Calculated properties

Compound & Symmetry & Method & n$_{∞}$ & High-frequency dielectric constant ε$_{∞}$ & Index of refraction at 589 nm & Abbe number (ν$_{d}$) & Direct absorption onset at α = 1 μm⁻¹ [eV] & Calculated absorption onset relative to the band gap [eV] \\
\hline
cubic Cs$_{2}$H$_{6}$Ni & Fm$\bar{3}$m, No. 225 & r2SCAN shifted to the HSE06 gap & 1.72 & 2.95 & 1.76 & 21 & 4.55 & 0.05 \\